Simulation summary

monoclinic zirconia, calcium substitutional on zirconium next to hydrogen at an interstitial site, spin-1/2 center with charge 0 and roughly C1 symmetry by r2SCAN on HSE06 geometries (remark: this charge is never the stable one) → integrated spin density summed over all Ca sites 0.01 electrons, integrated spin density summed over all H sites 0.00 electrons, integrated spin density summed over all O sites 1.03 electrons, integrated spin density summed over all Zr sites -0.04 electrons